First-principles data

HISS gives tetragonal OSSb (No. 139) ([110] axis strained uniaxially by +1%) (remark: doubtful) a calculated smallest direct gap of 1.660 eV. HSE06 hybrid DFT predicts that ScZr2Al (I-4m2) has a volume of 21.2 Å³/atom. DFT (PBEsol) predicts that Y2Se2Te (Immm) has a lowest optical phonon at the zone centre (negative if imaginary) of 35.33 cm⁻¹, a mean electronic relative permittivity of 8.165, a mean lattice thermal conductivity at 300 K of 4.037 W/(m K), a mean lattice thermal conductivity at 300 K with a single isotope of each element of 4.083 W/(m K) and a long-wavelength refractive index (mean over directions) of 2.857. DFT (PBEsol) gives PdBi2 (Pa-3) (remark: without LO-TO splitting) a highest zone-center phonon of 162 cm-1. r2SCAN meta-GGA gives cubic GaGeRh2 (No. 225) (lattice fixed to that of Co2GaGe) a mean distance to the nearest neighbour of 2.483 Å and a mean distance from the Rh site to its 8 nearest neighbours of 2.483 Å. DFT-LDA gives rhombohedral AsSYZn (No. 166) (lattice fixed to that of YZnPS) a calculated band gap of 0.73 eV. AM05 predicts that rhombohedral AlAsGaP (No. 160) ([0001] axis strained uniaxially by -1%) has a calculated smallest direct gap of 1.256 eV. r2SCAN+rVV10 gives tetragonal HfNi2Si2 (No. 139) (pressurized to 15 GPa) a volume of 12.4 Å³/atom. PET-OMat-S (machine-learned potential) predicts that GaAl3As4 (P-43m) has a volume of 23.6 Å³/atom. r2SCAN meta-GGA predicts that orthorhombic Mg2Se4TeZn3 (No. 44) (pressurized to 6 GPa) has a volume of 23.2 Å³/atom. DFT-LDA predicts that BeGeP2 (I-42d) has a formation energy of -0.29 eV/atom. BEEF-vdW predicts that tetragonal Ga2GeMgN4 (No. 121) (under uniaxial strain of -1.5% in the [001] direction, other dimensions fixed) has a lowest optical phonon at the zone centre (negative if imaginary) of 197.5 cm⁻¹. PET-OMat-S (machine-learned potential) predicts that trigonal CMo2N2Ti (No. 156) has a lowest optical phonon at the zone centre (negative if imaginary) of 142.2 cm⁻¹. r2SCAN meta-GGA predicts that orthorhombic Ir3Mn2RhTa2 (No. 69) (remark: doubtful: it relaxed to a cell whose proportions differ from the given one's by over 8%) has a volume of 14.9 Å³/atom. r2SCAN meta-GGA gives SrCaMgBiSb (Cmc21) a volume of 32.3 Å³/atom. optB86b-vdW predicts that monoclinic Al2Cu2O3S (No. 8) (remark: doubtful: it includes the strain energy of another functional's geometry) has a formation energy of -1.77 eV/atom. r2SCAN meta-GGA gives rhombohedral Ga2N5ScY2 (No. 160) a lowest optical phonon at the zone centre (negative if imaginary) of 15.28 cm⁻¹. DFT (PBEsol) gives Nb2AlSb3 (P-4m2) an elastic constant C33 of 271.1 GPa, an elastic constant C44 of 80.14 GPa, a Drude plasma energy (mean over directions) of 1.903 eV, a Drude plasma energy (in the basal plane) of 1.941 eV, a Drude plasma energy (along c) of 1.823 eV and a resistivity times mean free path, ρλ (mean over directions) of 51.24 10⁻¹⁶ Ω m². PET-OMAD-S+D3(BJ) (machine-learned potential) predicts that YAgHfS4 (Imma) has a lowest optical phonon at the zone centre (negative if imaginary) of 40.03 cm⁻¹. MACE-MPA-0 (machine-learned potential) gives tetragonal FeIrLaSi2 (No. 119) (remark: without LO-TO splitting) a highest zone-center phonon of 382 cm-1. DFT (PBEsol) gives monoclinic HgSSeZn (No. 9) (under uniaxial strain of +2.4% in the [010] direction, other dimensions fixed) (remark: without LO-TO splitting) a highest zone-center phonon of 294 cm-1. r2SCAN0 gives orthorhombic BaF6Pb2 (No. 71) (pressurized to 10 GPa) a calculated smallest direct gap of 7.172 eV. r2SCAN meta-GGA predicts that tetragonal Cd2Te5Zn3 (No. 119) has a static dielectric constant of 10.8. r2SCAN+D3(BJ) gives rhombohedral Cl3Si (No. 148) (pressurized to 2 GPa) a volume of 24.8 Å³/atom.